Simulation summary

## OsBP5 (space group Pc)
HSE results
calculated smallest direct gap: 2.11 eV

## LiMn2AlTe4 (space group I-42m)
r2SCAN+rVV10 results
calculated smallest direct gap: 0.56 eV

## PdPtI8 (space group I41)
HSE results
calculated smallest direct gap: 0.99 eV

## post-perovskite manganese(III) oxide (space group Cmcm)
r²SCAN results
calculated smallest direct gap: 0.12 eV
measured: Mn2O3 (ζ, perovskite, P-1): band gap 0.45 eV (direct)

## YInTe2 (space group R-3m)
HSE results
calculated smallest direct gap: 1.43 eV
volumetric mass density: 5.58 g/cm3
decomposition energy ΔEd (compound minus competing phases): 17 meV per atom

## rhombohedral FeF3 (space group R-3c)
HSE results
calculated smallest direct gap: 5.55 eV
volumetric mass density: 3.35 g/cm3
measured: density 3.5 g/cm³

## Tl2TeCl4 (space group P4/mmm)
HSE results
calculated smallest direct gap: 2.06 eV

## Ba2CdAs2 (space group Ibam)
HSE results
calculated smallest direct gap: 1.44 eV

## NaNi2O4 (space group R-3m)
r²SCAN results
calculated smallest direct gap: 0.10 eV

## RbTlTe2 (space group I4/mcm)
HSEsol results
calculated smallest direct gap: 1.30 eV
calculated band gap with SOC: 0.63 eV
volumetric mass density: 6.28 g/cm3
decomposition energy ΔEd (compound minus competing phases): -7 meV per atom

## K2Hg2NiSe4 (space group C2/m)
HSE results
calculated smallest direct gap: 2.07 eV

## MnB2O4 (space group I422)
r2SCAN+U results
calculated smallest direct gap: 5.02 eV